the reaction Al(acac)(CH3)2* → Al(acac)(CH3)* + CH3* on Rh(211) (acac: acetylacetonate) was studied in optB88-vdW//rev-vdW-DF2 (remark: this method puts whole depositions too far uphill), where its ΔE_rxn (species adsorbed separately) equals -1.13 eV.
Within PBEsol ΔSCF on r2SCAN+rVV10 geometries, a surface Ru atom (bonded to H and 9 Ru, and to C of the adsorbate; 1.2 Å below the adsorbate-free surface's top heavy atom) beside intact adsorbed Ru(EtCp)2 on (2×2)-O_hcp/Ru(0001) at θ_O = 0.25 (coverage 0.99 per nm²) (remark: its lab check passed, but had no case like this) is found to have a Ru 3d5/2 binding energy (referenced to the Fermi level, calibrated to one measured line) of 279.66 eV and a Ru 3d5/2 CLS relative to the substrate component of -0.34 eV.
the gas-phase dissociation TaCl(NMe2)⁺ → TaCl⁺ + NMe2 was studied in ωB97M-V//ωB97X-D3(BJ) (remark: not checked against measurements; a ground state's spin is unsure), where its dissociation energy at 0 K equals 5.07 eV.
An O atom (bonded to 1 In, 1 Ga and 1 Zn; 3.45 Å from the defect) at an O vacancy (charge +2; the missing O was bonded to 1 In and 3 Zn; nearest metals Zn at 2.0 Å, Zn at 2.3 Å, In at 2.4 Å, Zn at 2.6 Å and Zn at 3.3 Å) in amorphous In-Ga-Zn oxide (In:Ga:Zn = 1:1:4) was studied in r²SCAN (remark: not checked against measurements; a learned potential made the glass; without the cell's charged background, about 0.2 eV higher per unit of positive charge; with the core hole its sign may differ), where its O 1s XPS binding energy shift (initial-state approximation) referenced to the mean of all O sites in the defect-free film equals 0.25 eV and its initial-state oxygen 1s core-electron binding energy minus that of the same atom without the defect equals 0.29 eV.
Within r2SCAN + Landauer transport, interstitial O at the asymmetric 40.5° grain boundary (5 -14 3)/(-5 -13 6) (Σ23) in bcc Mo (site ranked 8 of 86 from the most stable by a learned potential, 0.66 solute atoms per nm²) (remark: this method missed its lab check on pure metals' clean boundaries) is found to have an additional specific resistance due to the solute of 0.097 fΩ m², a Sharvin-corrected specific resistance of 1.02 fΩ m², a mean reflection coefficient for electrons arriving from the (5 -14 3) grain of 55.8 %, a mean reflection coefficient for electrons arriving from the (-5 -13 6) grain of 55.2 % and a Landauer G/A of 0.5419 ×10¹⁵ S/m².
Within r2SCAN ΔSCF on r2SCAN+rVV10 geometries, a surface O atom (bonded to Al, and to Si of the adsorbate; level with the adsorbate-free surface's top heavy atom) beside intact adsorbed SiF4 on F/a-Al2O3 at 7.2 F atoms nm⁻² (coverage 0.90 per nm²) (remark: its lab check passed, but had no case like this; one small patch, and a learned potential made the glass; the surface is metastable, as it has a lower form; at best metastable, as a reacted form is lower; a bond of the surface opens) is found to have an O 1s binding energy (referenced to the vacuum level of the adsorbate-free surface, calibrated to one measured line) of 538.49 eV, an O 1s CLS relative to the substrate component of 0.77 eV, an initial-state term of ΔEB(O 1s) relative to the substrate line of -0.12 eV and a final-state component of the O 1s CLS (referenced to the substrate line) of 0.89 eV.
Within HSE06 ΔSCF on r2SCAN geometries, a Zn atom (neighbours O at 1.96, 2.08 and 2.12 Å; H at 1.62 Å; nearest metal Zn at 2.88 Å; 1.62 Å from the defect) at an O vacancy holding one H (charge -1; as H on metal; the missing O was bonded to 1 In, 1 Ga and 1 Zn; nearest metals Ga at 1.4 Å, In at 1.7 Å, Zn at 2.2 Å, Zn at 3.3 Å and In at 3.5 Å) in amorphous InGaZnO4 (remark: not checked against measurements; a learned potential made the glass; metals trap two of the electrons, and in HSE06 such forms are almost never as stable as charge +1; without the cell's charged background, about 0.2 eV higher per unit of positive charge) is found to have a Zn 2p chemical shift in binding energy, referenced to the average of all Zn sites in the defect-free film of 0.01 eV.
Within HSE, Ni replacing Zn (NiZn) in zinc selenide (remark: less sure for a partly filled d or f shell; the host's gap may be too narrow; this method missed its lab check) is found to have a (−/0) level relative to the valence band maximum of 1.80 eV and a (−/0) level's depth below the conduction band minimum of 0.62 eV. Measurements on ZnSe (F-43m) find a defect level above the valence band of 1.85 eV (for Ni, single acceptor (0/-)) and a defect level above the valence band of 1.85 eV (for Ni, acceptor (-/0), substitutional on cation site).
The reaction [C5H13O2Si]* + Ru(PhEt)(Et-chd) → [C5H13O2Si]Ru(PhEt)* + Et-chd (Ru(PhEt)(Et-chd) = (1-ethyl-1,4-cyclohexadiene)(ethylbenzene)ruthenium) at a full inhibitor layer of trimethoxy(propyl)silane (bound by Si(nPr)(OMe)3 + H* → SiC5H13O2* + CH4O; 2.8 per nm²), less one molecule per cell, on a-SiO2 with a surface OH coverage of 4.1 per nm² (1.45 nm² cell, gas at 10 Pa) was studied in transition-state theory on rev-vdW-DF2//r2SCAN+rVV10 (remark: not checked against measurements; from a constrained structure, not a true saddle; one patch of a glass that a learned potential made; the constraint may raise the top; the products lie above the transition state; the slab has a lower form; with estimated vibrations), where its log10[k(250 °C)/s⁻¹] for the adsorbed precursor state reacting equals -17.9.
Within ωB97X-D3(BJ), gaseous RhH(OAc)2⁺ (doublet, cation of: bis(acetato)hydridorhodium) is found to have a Rh–H distance (center to ligand) of 1.500 angstrom, a shortest distance from the central rhodium atom to a ligand oxygen atom of 1.986 angstrom, a largest Rh–O separation between centre and ligand of 1.992 angstrom, a smallest angle subtended at rhodium by its hydrogen and oxygen neighbours of 82 °, a θ_max(H–Rh–O) of 101 ° and a smallest oxygen–rhodium–oxygen angle of 65 °.
The reaction Ge (second layer) + Si (top layer) → Ge (top layer) + Si (second layer) (direct exchange between the top two layers; the two bonded atoms swap places directly, with no adatom or vacancy to help) on H-terminated Si(001)-(2×1) under −3.0% in-plane strain (2.22 nm² cell) was studied in HSE06-D3(BJ)//r2SCAN+rVV10 with a ωB97M-V cluster correction (remark: not checked against measurements), where its net energy change on reaction, ΔE equals 0.12 eV.
Within harmonic transition-state theory on rev-vdW-DF2, SiI2CH3* → CH3* + SiI2* on Si-terminated tetragonal MoSi2(112) (remark: this method missed its lab check on barriers; only an estimate, as no saddle converged) is found to have a log10 kf(200 °C) in s⁻¹ of 2.4, a log10 kf(300 °C) in s⁻¹ of 4.2 and a log10 kf(400 °C) in s⁻¹ of 5.5.
the gas-phase dissociative ionization e⁻ + Ti(NHMe)(OMe)3 → Ti(NHMe)(OMe)2⁺ + OCH3 + 2 e⁻ was studied in PBE0-D3(BJ)//ωB97X-D3(BJ) (remark: not checked against measurements), where its thermodynamic energy threshold E_thr at 0 K equals 10.20 eV.
Within LAK, cubic perovskite BaNbO3 (r2SCAN structure) is found to have a resistivity–mean free path product, constant-λ approximation of 15.3 ×10⁻¹⁶ Ω m².
Within transition-state theory with Eckart tunneling on PW6B95-D3(BJ)//ωB97X-D3(BJ), H + Pt(CH3)2(CO)2 → H2 + Pt(CH2)(CH3)(CO)2 (abstraction, gas phase) (remark: not checked against measurements) is found to have a log10 of the high-pressure-limit rate constant (cm³ molecule⁻¹ s⁻¹) at 100 °C of -13.5, a log10 of the high-pressure-limit rate constant (cm³ molecule⁻¹ s⁻¹) at 200 °C of -13.0, a log10 of the high-pressure-limit rate constant (cm³ molecule⁻¹ s⁻¹) at 300 °C of -12.6 and a log10 of the high-pressure-limit rate constant (cm³ molecule⁻¹ s⁻¹) at 400 °C of -12.3.
Within HSE, interstitial W in monoclinic HfO2 (space group P21/c) (charge -1, spin 1/2, about C1 symmetry, nucleus: W with 5 O at 2.11 to 2.28 Å and 2 Hf at 2.55 to 2.58 Å, part of the defect and with the most spin) is found to have an integrated spin magnetization in the atom's Voronoi volume of 0.722 electrons, a Ns↑ − Ns↓ in the atom's PAW sphere of 0.062 electrons, a PAW-sphere p spin population of the atom of 0.003 electrons and a d contribution to the site's PAW-sphere spin magnetisation of 0.622 electrons.
An In atom (bonded to 5 O; 3.16 Å from the defect) at an O vacancy (charge 0; the missing O was bonded to 2 In and 2 Zn; nearest metals Zn at 1.7 Å, In at 2.0 Å, In at 2.1 Å, Zn at 2.4 Å and In at 3.2 Å) in amorphous phase of In-Ga-Zn-O with 1:1:2 cation stoichiometry was studied in LAK on r2SCAN geometries (remark: such values missed their lab check, which had only other elements; a learned potential made the glass), where its ¹¹⁵In quadrupole coupling C_Q (eQV_zz/h) equals -117 MHz.
Within transition-state theory on HSE06-D3(BJ)//r2SCAN+rVV10, the reaction Hf-N-H* + TaCl5 → Hf-N-TaCl4* + HCl (next cycle's ligand exchange; following N-H* + HfCl4 → N-HfCl3* + HCl and then N-HfCl3* + NH3 → N-HfCl2(NH2)* + HCl and then N-HfCl2(NH2)* + NH3 → N-HfCl(NH2)2* + HCl and then N-HfCl(NH2)2* + NH3 → N-Hf(NH2)3* + HCl; the grafted Hf is bonded to one N and two NH2 of the surface) on β-Si3N4(0001) with 6.0 NH2 and 6.0 NH per nm² (1.50 nm² cell) (remark: r2SCAN+rVV10 missed its lab check on barriers; a higher saddle may lie on the way; other bonds change too; the products lie above the transition state) is found to have a log10[k(100 °C)/s⁻¹], starting from the adsorbed state of 7.2, a log10[k(200 °C)/s⁻¹], starting from the adsorbed state of 8.6, a log10[k(300 °C)/s⁻¹], starting from the adsorbed state of 9.6 and a log10[k(400 °C)/s⁻¹], starting from the adsorbed state of 10.3.
Within r2SCAN with HSE06 band edges, Rh replacing Ta (RhTa) in B-tantalum pentoxide (remark: less sure for a partly filled d or f shell; the carriers may be the host's own; a charge may not be stable; the host's gap is unsure) is found to have a (2+/3+) level relative to the valence band maximum of 0.49 eV and a (2+/3+) level's depth below the conduction band minimum of 4.25 eV.
a single Co adatom on Co(0001) with Bi in a quarter of its top layer was studied in transition-state theory on r2SCAN+rVV10 with RPBE's prefactor (remark: not checked against measurements; the adatom is metastable, as it's lower once it enters or rearranges the surface; the added element's arrangement is assumed), where its per-path rate constant for hopping in the lowest-barrier direction at 25 °C equals 25000 s⁻¹, its per-path rate constant for hopping in the lowest-barrier direction at 100 °C equals 1e+06 s⁻¹, its per-path rate constant for hopping in the lowest-barrier direction at 250 °C equals 6.8e+07 s⁻¹ and its per-path rate constant for hopping in the lowest-barrier direction at 400 °C equals 7e+08 s⁻¹.
Within rev-vdW-DF2//r2SCAN+rVV10, the reaction Si3H8(g) → Si2H5* + SiH3* (dissociative adsorption) at the two atoms of one dimer (bare Ge and bare Ge) on otherwise H-covered Ge(001)-2×1 (2.56 nm² cell) (remark: r2SCAN+rVV10 missed its lab check on barriers; one fragment hasn't reached its own site) is found to have a surface reaction barrier from the adsorbed reactant, E_act of 0.34 eV, an apparent barrier referenced to separated reactants of -0.14 eV and an overall activation energy, largest rise from any state to a later one of 0.34 eV.
C-decorated asymmetric Σ75 (3 -4 0)/(2 -11 10) GB (52.2°) in fcc Cu (lowest arrangement found, 2.09 solute atoms per nm²) was studied in LAK + Landauer transport (remark: the same calculation in r2SCAN missed its lab check on pure metals' clean boundaries; may depend on the cell's size; may not be converged), where its additional specific resistance due to the solute equals 0.113 fΩ m², its Sharvin-corrected specific resistance equals 0.315 fΩ m², its mean electron reflectivity equals 26.9 % and its Landauer G/A equals 0.8530 ×10¹⁵ S/m².
Within r2SCAN-D4//ωB97X-D3(BJ), the gas-phase dissociation TaO(OMe)3 → Ta(OMe)3 + O (remark: not checked against measurements) is found to have a 0 K bond dissociation energy of 8.17 eV.
Within scalar-relativistic PBE0, an isolated pair of neutral H and Ti atoms (lowest electronic state found, head-on collision, by centre-of-mass energy) (remark: not checked against measurements) is found to have a minimum internuclear distance at a collision energy of 1 eV of 1.161 angstrom, a minimum internuclear distance at a collision energy of 3 eV of 1.064 angstrom, a minimum internuclear distance at a collision energy of 10 eV of 0.864 angstrom, a minimum internuclear distance at a collision energy of 30 eV of 0.647 angstrom, a minimum internuclear distance at a collision energy of 100 eV of 0.4377 angstrom and a minimum internuclear distance at a collision energy of 300 eV of 0.2784 angstrom.
The etch step (*Si)(*SiH)2SiH + H(g) → (*SiH)2SiH2 + *Si• (H• breaking the Si-Si back bond) on Si(110), with one H on each top Si atom (1.25 nm² cell) was studied in HSE06-D3(BJ)//r2SCAN+rVV10 (remark: its k-points omit Γ, so the gap may be too wide), where its calculated energy gap Eg of the thin slab with its surface states prior to the reaction equals 2.51 eV, its vacuum-referenced highest occupied eigenvalue of the slab prior to the step equals -5.54 eV, its slab conduction band minimum (CBM) including surface states, relative to vacuum, before reaction equals -3.03 eV and its calculated gap between the highest occupied and lowest unoccupied levels of the thin slab with adsorbed products, including surface states equals 1.48 eV.
A Zn atom (bonded to 4 O; 2.96 Å from the defect) at interstitial H (charge -1; as a hydroxyl; nearest metals Zn at 2.5 Å, Zn at 2.6 Å, Zn at 2.7 Å, Zn at 3.0 Å and Zn at 3.0 Å) in amorphous Ga-Zn oxide (Ga:Zn = 1:5) was studied in r²SCAN (remark: such values missed their lab check; a learned potential made the glass; it may ionize in a larger cell; metals trap two of the electrons, and in HSE06 such forms are almost never as stable as charge +1), where its nuclear quadrupole coupling constant C_Q of ⁶⁷Zn equals 27.6 MHz and its EFG asymmetry parameter η equals 0.35.
Within PBE0-D3(BJ)/SMD//B3LYP-D4, the reaction in which HO2⁻ in water oxidizes the silicon–silicon bond of the Si model cluster SiF3-SiH3 (3 further explicit waters, etchant at 1 mol/L, an alternative to the lowest path found, multistep oxidation) (remark: this method missed its lab check) is found to have a maximum Gibbs energy rise from the reactants or any minimum to a later transition state at 25 °C of 62.5 kJ mol⁻¹.
CCH2CHC* → CCHCHC* + H* on Ir(211) was studied in r2SCAN+rVV10//rev-vdW-DF2 (remark: the same calculation in rev-vdW-DF2 missed its lab check), where its forward barrier Ea,fwd, referenced to the adsorbed reactant equals 0.94 eV.
the second transition state in the aqueous cleavage of the Si-N bond of SiH2(NH2)-NHSiH3 (a cluster model of hydrogen-rich nitride or polysilazane) by HF2⁻ (3 further explicit waters, etchant at 1 mol/L, associative path; at this point: Si-F forms) was studied in B3LYP-D4/C-PCM, where its interatomic distance r(Si-N) for the bond to the departing group equals 1.763 angstrom, its modulus of the imaginary frequency ωi equals 93 1/cm, its silicon–fluorine separation along the forming bond equals 2.437 angstrom and its angle of the bond being formed to the leaving-group bond equals 172 °.
Within r2SCAN on r2SCAN+rVV10 geometries, a C atom (bonded to 3 F and C) of gaseous trifluoroacetylacetone (enol) (Htfac) (isolated molecule) is found to have a net Bader charge of the carbon atom in the ground state of 1.85 e and an atoms-in-molecules (AIM) charge on C with the core vacancy present and its charge counted of 0.91 e.
the aqueous cleavage of the Si-Sb bond of SiH2(OH)-SbH2 (a cluster model of antimony-doped silicon) by OH⁻ (3 further explicit waters, etchant at 1 mol/L, associative path) was studied in ωB97M-V/SMD//B3LYP-D4 (remark: this method missed its lab check; the change with temperature is unreliable), where its maximum Gibbs energy rise from the reactants or any minimum to a later transition state at 80 °C equals 53.7 kJ mol⁻¹ and its log10 of the per-bond transition state theory rate in s⁻¹ at 80 °C in 1 M etchant equals 4.9.
Within r²SCAN, a Ga atom (with a share of the trapped electrons; neighbours O at 1.91, 1.92 and 1.96 Å; nearest metal Zn at 2.49 Å; 1.54 Å from the defect) at an O vacancy holding one H (charge -1; as H on metal; the missing O was bonded to 1 Ga and 2 Zn; nearest metals Ga at 1.5 Å, Zn at 1.7 Å, Zn at 1.8 Å, Zn at 2.7 Å and Ga at 3.3 Å) in amorphous phase of In-Ga-Zn-O with 1:3:6 cation stoichiometry (remark: a learned potential made the glass; metals trap two of the electrons, and in HSE06 such forms are almost never as stable as charge +1) is found to have a change in s-orbital occupation in the atomic sphere relative to the same atom in the defect-free structure of 0.11.